First-principles data

PBEsol gives AuGa2 (space group Fm-3m) a C44 of 26.04 GPa, an orientationally averaged unscreened plasma frequency of 7.641 eV, an orientationally averaged ρλ figure of merit of 10.23 10⁻¹⁶ Ω m², a Poisson's ratio from the Hill-averaged bulk and shear moduli of 0.399, an isotropic aggregate V_P of 3.356 km s⁻¹ and a polycrystalline transverse sound velocity of 1.374 km s⁻¹. PBEsol predicts that Sc2SN (space group P4/mmm) has a calculated E_gap of 0.00 eV.